Formula, Space group, System, Theory, Remark, Result
"Ru(0001), with a quarter layer of O in hcp hollows (2×2)", -, "gain peak (mostly the umbrella of CH3 bonded to three Ru) in the infrared difference spectrum (after less before, reacting groups only, field normal to the surface, 20 cm-1 line width) of the step AlMe3 → AlMe2* + Me*, 1.0 nm² cell", r²SCAN+rVV10, such values missed their lab check in r2SCAN+rVV10; the product may have lower forms, ω_harm 1263 cm⁻¹
polar orthorhombic hafnium oxide, "Pca2_1, orthorhombic", "C replacing O next to C replacing O (C_O–C_O), charge -1, at a 4-fold site of O, C1 symmetry, atom: one of the defect's two C, with 1 C and 4 Hf as neighbours", r²SCAN, -, on-site force constant along the stiffest axis (all other atoms fixed) 29.9 eV/Å²; second-largest eigenvalue of the single-atom Hessian (all other atoms frozen) 26.3 eV/Å²; smallest eigenvalue of the on-site force-constant matrix with all other atoms held fixed 8.35 eV/Å²
the reaction Al(iPr-amd)(CH3)2* → Al(iPr-amd)(CH3)* + CH3* on Al-terminated NiAl(100), -, "iPr-amd: N,N'-diisopropylacetamidinate", RPBE//rev-vdW-DF2, "the reactant is unbound in this method, so this means little", transition-state energy relative to the adsorbed reactant 0.42 eV
"amorphous Si2N2O with 1.7 NH2, 3.4 OH and 3.4 NH per nm²", -, "etch step (*O)SiF3 + HCl(g) → *OH + SiClF3(g) (HCl breaking the last Si-O back bond; once the site has reacted with 2 HF; the site also has a dative bond to *NH2), at the Si that starts bonded to F at 1.64, F at 1.64, F at 1.67, N at 1.75 and O at 1.77 Å, whose 1.77 Å bond breaks, 1.18 nm² cell", r²SCAN+rVV10, "not checked against measurements; its edge-sharing tetrahedra may be unusually reactive; one patch of a glass that a learned potential made; one site of one small amorphous model; the reference surface relaxed to a lower form; the surface is metastable, as it has a lower form", ΔE_rxn with reactants and products at infinite separation 0.26 eV
VSi2 (vanadium disilicide), "P6_222, hexagonal", O bound to the Si vacancy, r²SCAN+rVV10 on rescaled r²SCAN geometries, not checked against measurements, log₁₀(N_vac/N_host) for a trapped O fraction of 0.5 at T = 100 °C -28.0; log₁₀(N_vac/N_host) for a trapped O fraction of 0.5 at T = 400 °C -15.6; log₁₀(N_vac/N_host) for a trapped O fraction of 0.5 at T = 800 °C -9.8
interstitial O near the interface of Al2O3 on cation-terminated In0.5Ga0.5As(001), -, "5.8 Å into the amorphous Al2O3 from interface 1, the upper cation-terminated (001) face of In0.5Ga0.5As against Al2O3, bonded to 2 Al + 1 O at charge 0, bonded to 3 Al at charge -2, Fermi level at the VBM of In0.5Ga0.5As, against O2 molecules", r²SCAN, one site in one model; includes a wider rearrangement of the stack; not converged with the cell's size; not checked against measurements, formation energy (q = -2) -1.24 eV
gaseous Ga(vinyl), -, name: vinylgallium, G0W0@ωB97X-D3(BJ)//ωB97X-D3(BJ), -, "ionization energy of occupied level 1, counted from the highest, degenerate levels grouped 8.1 eV"
tetragonal germanium dioxide, -, "Zn replacing Ge (Zn_Ge), charge 0, spin 1, about Cs symmetry, nucleus: O with 2 Ge at 1.87 to 1.91 Å and 1 Zn at 1.97 Å, 3.07 Å from the atom with the most spin", DD-PBE0 on HSE06 geometries, -, ¹⁷O hyperfine coupling (A_xx + A_yy + A_zz)/3 -22.2 MHz; anisotropic part b of the ¹⁷O hyperfine interaction (A∥ = a_iso + 2b) -28.4 MHz; e²qQ/h for ¹⁷O 10.6 MHz; atomic spin population (Voronoi partitioning) 0.345 electrons
vitreous La2Si2O7, -, "reaction Si-O + HF → Si-F + H-O of one molecule with one Si-O bond, attack on Si in one SiO4 unit, breaking a representative 1.61 Å bond to O with 1 Si and 3 La neighbors at 94°, 96° and 145° to that bond", r²SCAN on r²SCAN+rVV10 geometries, not checked against measurements; a learned potential made the glass; other bonds change too; the search is unsure in glasses with a metal, energy of the unreacted molecule adjacent to the bond vs. the isolated molecule and guest-free glass -0.45 eV
AlSc, "Pm-3m, cubic", "solute Pd atoms, element-rich limits at μ_i = μ_i(pure element) or where a vacancy formation energy reaches zero, other compounds neglected", r²SCAN, this method missed its lab check; may not be converged with the cell's size; this route is in doubt, "activation energy for Sc-vacancy-mediated diffusion at equilibrium under Sc-rich conditions, referenced to the most stable site 3.92 eV; Al-rich equilibrium activation enthalpy of diffusion via V_Sc, with its most stable site as the zero of energy 1.79 eV"
second intermediate in the aqueous cleavage of the B-O bond of BF2-OSi(OH)3 (a cluster model of borosilicate glass) by HO2⁻ (keeping its O-O bond), -, "3 further explicit waters, etchant at 1 mol/L, associative path; at this point: adduct", B3LYP-D4/C-PCM, -, B–O distance to the leaving group 1.522 angstrom
adsorbed Al6 cluster on an α-cristobalite SiO2(101) slab with areal densities of 2.4 nm⁻² for OSi(CH3)3 and 2.4 nm⁻² for OH, -, "most stable configuration found, no reaction with the surface", r²SCAN+rVV10, this method missed its lab check; may include a change of the surface itself; an atom lies within the surface; rests on an intact structure that is metastable against reacting with the surface, excess energy per atom relative to the bulk metal 1.57 eV; mean adsorption energy per atom relative to free atoms (positive = exothermic) 2.17 eV; reaction energy for dissociation into adsorbed fragments of 4 and 2 atoms 3.26 eV; reaction energy for dissociation into adsorbed fragments of 3 and 3 atoms 3.32 eV
otherwise H-terminated Si(001)-2×1, -, "band of the Ge-H stretch of GeH bonded to three Si (one mode per cell) at the reacting site before the step Br* + H* → HBr(g) (at neighbouring atoms of two dimers in one row (Ge-Br and Ge-H)), lateral cell size 2.4 nm²", r²SCAN+rVV10, -, average length of the stretching bonds 1.535 angstrom; Cartesian interatomic force constant along the bond 15.4 eV/Å²
the transition state in the aqueous cleavage of the Al-P bond of Al(OH)2(H2O)-PH2 (a cluster model of AlP) by water, -, "3 further explicit waters, in pure water, hydrolysis; at this point: Al-P breaks and H transfer", B3LYP-D4/C-PCM, -, Al–P distance to the leaving group 3.227 angstrom; abs(ν_imag) 144 cm⁻¹
a-InGaZnO (In:Ga:Zn = 2:3:1), -, "O atom (bonded to 2 In and 2 Zn; 3.50 Å from the defect) at an O vacancy with one H 3.4 Å away (charge -1; as H on metal; the missing O was bonded to 2 In, 1 Ga and 1 Zn; the metals nearest to the vacant site are In at 1.5 Å, In at 1.8 Å, In at 2.6 Å, In at 2.8 Å and Ga at 3.4 Å)", r²SCAN, "not checked against measurements; a learned potential made the glass; metals trap two of the electrons, and in HSE06 such forms are almost never as stable as charge +1; without the cell's charged background, about 0.2 eV higher per unit of positive charge; with the core hole its sign may differ", "O 1s XPS binding energy shift (initial-state approximation) referenced to the mean of all O sites in the defect-free film 0.30 eV; O 1s binding energy shift in the initial-state approximation, relative to the same atom without the defect -0.03 eV"
4H-silicon carbide, "P6_3mc, hexagonal", "interstitial F atom next to O replacing C (F_i–O_C), 4H polytype, charge 0, Cs symmetry, local vibrational mode: the only one, an asymmetric Si-O-Si stretch", r²SCAN, may depend on the cell's size and k-points, harmonic vibrational wavenumber 1058 cm⁻¹; ω_harm (¹⁶O→¹⁸O at defect O) 1014 cm⁻¹
SiFI3 on (131)-oriented C54 TiSi2 with a mixed Si/Ti terminating layer (crystal axes chosen so that a < b < c), -, -, detailed balance with unit sticking on rev-vdW-DF2, "this method missed its lab check on binding energies; an adsorbate has partly split; close to its periodic image, so may depend on the cell's size; some starts fell apart, so it may be short-lived", log10 k_des(200 °C) in s⁻¹ -10.7; log10 k_des(300 °C) in s⁻¹ -6.0; log10 k_des(400 °C) in s⁻¹ -2.7
Ta2N (ditantalum nitride), "P-3m1, trigonal", "substrate-free layer, 2.94 nm thick, parallel to the (0001) plane, slab of 18 atomic layers cleaved to leave Ta 1.26 Å above the underlying N plane on each face", RPBE on rescaled r²SCAN geometries, this method missed its lab check on elements' work functions, workfunction ϕ 4.74 eV
baddeleyite (zirconia), -, "As replacing O (As_O), O site type: 3 × Zr at mean 2.09 Å, spin polarization 0 μB at q = +1 and 1 μB at q = 0, metastable minimum used for q = +1", HSE06, it has rearranged away from the named sites; one charge is never the lowest (negative U); the host also self-traps holes; such energies were too low in their lab check, vertical emission energy for radiative capture of a hole by the defect in charge state 0 2.00 eV; vertical photoionization energy for hole emission from charge state +1 5.19 eV
IrO2 (iridium oxide), "P4_2/mnm, tetragonal", interstitial Sn atom (Sn_i), r²SCAN, not checked against measurements; it pushes an atom of Ir off its site, Sn defect formation energy (reference: elemental bulk Sn) 4.08 eV
"zincblende Al0.75Sc0.25N containing substitutional Hf (4.17 at.%, cation basis) and C (4.17 at.%, anion basis)", -, "stress-free, Al34Sc12Hf2C2N46 SQS supercell, one configuration", LDA, not checked against measurements, cell length a 4.488 angstrom
MoOF4 on O/Mo(110) at an O precoverage of 10.7 atoms/nm², -, simulation cell of 1.12 nm² in the surface plane, rev-vdW-DF2, "the layer rearranges into a higher form than its reference, and a lower one may exist; an adsorbed state may be short-lived; the layer has a lower arrangement that the search missed", net Bader charge of the adsorbate -1.32 e; adsorption-induced work function change 0.55 eV; highest adsorbate normal-mode frequency (harmonic approximation) 654 cm⁻¹
Si-O bond-cleavage reaction of Si(C(CH3)3)(OH)2-OSiH3 with HF in aqueous medium (cluster model of low-k film or silane monolayer), -, "3 additional explicit waters, etchant concentration 1 mol/L, associative mechanism, alternative to the lowest-energy path located", r²SCAN-D4/SMD//B3LYP-D4, this method missed its lab check, "free energy of activation ΔG_act (25 °C, max. rise from reactants or any prior minimum) 74.7 kJ/mol"
amorphous In-Zn-O with In:Zn = 2:1, -, "O atom (bonded to 3 In and 1 Zn; 3.35 Å from the defect) at an O vacancy (charge 0; the missing O was bonded to 3 In; nearest metals In at 1.7 Å, In at 2.1 Å, In at 3.4 Å, In at 3.6 Å and In at 3.8 Å)", r²SCAN, such values missed their lab check; a learned potential made the glass; it may ionize in a larger cell, ¹⁷O quadrupole coupling constant (C_Q) -1.98 MHz; quadrupolar asymmetry 0.84